orthorhombic Mo2 Nb1 V1 in Imm2 by r²SCAN → electron-phonon interaction constant lambda 0.303, conduction-electron mean free path at 300 K 11.27 nm
Pt2Mo-type VNi2 by GGA-PBEsol → electron-phonon interaction constant lambda 0.360, conduction-electron mean free path at 300 K 5.672 nm
orthorhombic C4 V1 W3 in Pmm2 by r²SCAN → electron-phonon interaction constant lambda 0.417, conduction-electron mean free path at 300 K 5.914 nm
cubic Cu4 In1 Mg1 in F-43m by r²SCAN → electron-phonon interaction constant lambda 0.361, conduction-electron mean free path at 300 K 10.99 nm
CsCl-type YCd by GGA-PBEsol → electron-phonon interaction constant lambda 0.426, conduction-electron mean free path at 300 K 3.164 nm
cubic Cu1 Ni4 Zr1 in F-43m by r²SCAN (remark: doubtful) → electron-phonon interaction constant lambda 0.173
La2PdZn in Amm2 by GGA-PBEsol (remark: doubtful) → electron-phonon interaction constant lambda 1.268, conduction-electron mean free path at 300 K 1.240 nm
blue gold (AuIn2) by r²SCAN → electron-phonon interaction constant lambda 0.412, conduction-electron mean free path at 300 K 15.15 nm
orthorhombic Nb1 Si6 W2 in C222 by r²SCAN → electron-phonon interaction constant lambda 0.287, conduction-electron mean free path at 300 K 8.238 nm
monoclinic Al4 Nb1 Ti3 in C2 by r²SCAN (remark: doubtful) → electron-phonon interaction constant lambda 0.627, conduction-electron mean free path at 300 K 1.933 nm
cubic Nb1 W3 in Pm-3n by r²SCAN → electron-phonon interaction constant lambda 0.714, conduction-electron mean free path at 300 K 3.530 nm
orthorhombic Ag1 Au1 Y1 in Cmcm by r²SCAN → electron-phonon interaction constant lambda 0.382, conduction-electron mean free path at 300 K 7.690 nm
RuCuP in F-43m, on the lattice of RuPdP by GGA-PBEsol → electron-phonon interaction constant lambda 0.478, conduction-electron mean free path at 300 K 5.241 nm
monoclinic Ag1 Al1 Cu2 in P2/m, using the NiAgCu2 cell parameters by GGA-PBEsol → electron-phonon interaction constant lambda 0.271, conduction-electron mean free path at 300 K 18.17 nm
C54-TiSi2, +2.4% strain applied along the [001] axis by GGA-PBEsol → electron-phonon interaction constant lambda 0.278, conduction-electron mean free path at 300 K 11.30 nm
cubic Al2 Cu1 Rh1 in Fm-3m by r²SCAN → electron-phonon interaction constant lambda 0.503, conduction-electron mean free path at 300 K 9.890 nm